Computed values

We ran MACE-MPA-0 (machine-learned potential) on Zn2HgO3 (zinc mercury oxide) (C2/m) and found that its energy of formation is -0.94 eV per atom. When K2H4CoS2O10 (P-1) is calculated with GGA-PBEsol, the energy of formation is -1.49 eV per atom. When InGeSb (Cm) is calculated with optB86b-vdW (remark: doubtful: it includes the strain energy of another functional's geometry), the energy of formation is 0.08 eV per atom. When the Ta-W-Cu compound TaW6Cu (P4/mmm) is calculated with r2SCAN+rVV10, the energy of formation is 0.20 eV per atom. Measurements on KHSe (R-3m) find a formation enthalpy of -35.9 kcal/mol, or -0.519 eV/atom (298 K). When KHSe (P21/m) is calculated with PET-MAD-S 1.6 (machine-learned potential) (remark: doubtful: it relaxed to a cell whose proportions differ from the given one's by over 8%), the energy of formation is -0.82 eV per atom. When Ti2FeCu9 (P4/mmm) is calculated with GGA-PBEsol, the energy of formation is 0.15 eV per atom. When TiPtSe2Te2 (P3m1) is calculated with MS-B86bl (remark: doubtful: it includes the strain energy of another functional's geometry), the energy of formation is -0.62 eV per atom. We ran MACE-MPA-0 (machine-learned potential) on the Sc-Li-In compound ScLiIn2 (P4/mmm) (remark: doubtful: it relaxed to a cell whose proportions differ from the given one's by over 8%) and found that its energy of formation is -0.39 eV per atom. When the La-Co-Pd compound La6Co2Pd (P-31m) (33% unlike-species pairs, P-31m ordering) is calculated with HSE (remark: doubtful: it includes the strain energy of another functional's geometry), the energy of formation is -0.09 eV per atom. We ran GGA-PBEsol on the La-Ta-Fe compound LaTa2Fe3 (P4/mmm) (in the ferromagnetic phase) and found that its energy of formation is -0.04 eV per atom. When MgHgSn2P4 (magnesium mercury tin phosphide) (I-4) is calculated with LDA (remark: doubtful: it includes the strain energy of another functional's geometry), the energy of formation is -0.15 eV per atom. We ran vdW-DF-cx on the Ta-Ti-W-Mo compound TaTiW2Mo2 (I4/mmm) (remark: doubtful: it includes the strain energy of another functional's geometry) and found that its energy of formation is -0.14 eV per atom. We ran PET-OMat-S (machine-learned potential) on Co4SiGe (Pmn21) and found that its energy of formation is -0.30 eV per atom. We ran GGA-PBEsol on Cu2ScAlSe4 (copper scandium aluminum selenide) (I-42m) and found that its energy of formation is -0.77 eV per atom. When NaAgGaAlO4 (I-4) (33% unlike-species pairs, I-4 ordering) is calculated with SevenNet-l3i5 (machine-learned potential), the energy of formation is -1.88 eV per atom. When Rb3K2LiSb2 (rubidium potassium lithium antimonide) (R-3m) is calculated with AM05 (remark: doubtful: it includes the strain energy of another functional's geometry), the energy of formation is -0.38 eV per atom. We ran GGA-PBEsol on Cu2ZnSnO4 (copper zinc tin oxide) (P-1) (P-1 atomic arrangement) and found that its energy of formation is -1.16 eV per atom. When C49 HfGe2 is calculated with GGA-PBEsol, the energy of formation is -0.57 eV per atom. When LiAlS2 (lithium aluminum sulfide) (R3m) is calculated with GGA-PBEsol, the energy of formation is -1.24 eV per atom. When C12H16CdN2S8 (C2/m) is calculated with TM (remark: doubtful: it includes the strain energy of another functional's geometry), the energy of formation is -0.03 eV per atom. When the Ba-La-Co-Ru compound Ba3La6CoRu2 (P-31m) is calculated with HSE, the energy of formation is -0.10 eV per atom. When PbGeSeO6 (P312) is calculated with RPA@r2SCAN, the energy of formation is -1.25 eV per atom. We ran AM05 on the Ca-Rh-In compound Ca4RhIn3 (Pmm2) (remark: doubtful: it includes the strain energy of another functional's geometry) and found that its energy of formation is -0.39 eV per atom. We ran rev-vdW-DF2 on W2SSe3 (P3m1) and found that its energy of formation is -0.65 eV per atom. In the lab, CuGaTe2 (I-42d) shows a formation enthalpy of -168.2 kJ/mol. When CuGaTe2 (copper gallium telluride) (Pm) is calculated with HSE06+D3(BJ) (remark: doubtful: it includes the strain energy of another functional's geometry), the energy of formation is -0.21 eV per atom. When WNb2S6 (tungsten niobium sulfide) (P-6m2) is calculated with r2SCAN+D3(BJ), the energy of formation is -1.15 eV per atom. We ran SOGGA on the Pd-Ni-Sn compound PdNiSn4 (P4/mmm) and found that its energy of formation is -0.37 eV per atom. We ran r²SCAN on Ba3SiN3 (R-3) (remark: doubtful: two programs disagree under PBEsol) and found that its energy of formation is -0.94 eV per atom. When the Cu-Al compound Cu7Al (I4/mmm) is calculated with PET-OMAD-S (machine-learned potential), the energy of formation is -0.09 eV per atom. When Nb3B4 (niobium boride) (Immm) is calculated with SevenNet-0 (machine-learned potential), the energy of formation is -0.80 eV per atom. When the Ag-Au-In compound AgAu5In2 (Pmm2) is calculated with r2SCAN-L (remark: doubtful: it includes the strain energy of another functional's geometry), the energy of formation is -0.12 eV per atom. We ran AM05 on Sc4BiSe3 (scandium bismuth selenide) (I4/mmm) and found that its energy of formation is -1.39 eV per atom.